Simulation summary

Within r2SCAN+rVV10, KLaSiSe4 (space group P21) is found to have an average partial charge on potassium by Bader partitioning of 0.84 e, an average partial charge on lanthanum by Bader partitioning of 1.87 e, an average partial charge on silicon by Bader partitioning of 2.26 e and an average partial charge on selenium by Bader partitioning of -1.24 e. Within r2SCAN meta-GGA, Zr4CoGa (space group P4/mcc) is found to have a magnetic moment of 0.00 Bohr magnetons per atom.